First-principles data

Hf3Zr3CoSb2 (P-62m, hexagonal) was studied in PET-OMat-S (machine-learned potential), where its ΔHf equals -0.56 eV/atom.

CrTiH5 (Immm, orthorhombic) was studied in PBEsol, where its ΔHf equals 0.17 eV/atom.